Simulation summary

Mg2AlO2(BO3) in Pbam by DFT-r2SCAN => F_vib including zero-point energy at 50 K 97 meV/atom, F_vib including zero-point energy at 100 K 96 meV/atom, F_vib including zero-point energy at 200 K 93 meV/atom, F_vib including zero-point energy at 298 K 84 meV/atom, F_vib including zero-point energy at 600 K 26 meV/atom, F_vib including zero-point energy at 1000 K -102 meV/atom
V3Sb2S6 in #193 by DFT-r2SCAN => F_vib including zero-point energy at 50 K 45 meV/atom, F_vib including zero-point energy at 100 K 43 meV/atom, F_vib including zero-point energy at 200 K 29 meV/atom, F_vib including zero-point energy at 298 K 6 meV/atom, F_vib including zero-point energy at 600 K -104 meV/atom, F_vib including zero-point energy at 1000 K -309 meV/atom
NaNd2OsO6 in P21/c by DFT-r2SCAN => F_vib including zero-point energy at 50 K 60 meV/atom, F_vib including zero-point energy at 100 K 58 meV/atom, F_vib including zero-point energy at 200 K 47 meV/atom, F_vib including zero-point energy at 298 K 28 meV/atom, F_vib including zero-point energy at 600 K -66 meV/atom, F_vib including zero-point energy at 1000 K -248 meV/atom
Mg2GeI6 in P-31m by r2SCAN+rVV10 => F_vib including zero-point energy at 50 K 18 meV/atom, F_vib including zero-point energy at 100 K 10 meV/atom, F_vib including zero-point energy at 200 K -20 meV/atom, F_vib including zero-point energy at 298 K -62 meV/atom, F_vib including zero-point energy at 600 K -235 meV/atom, F_vib including zero-point energy at 1000 K -524 meV/atom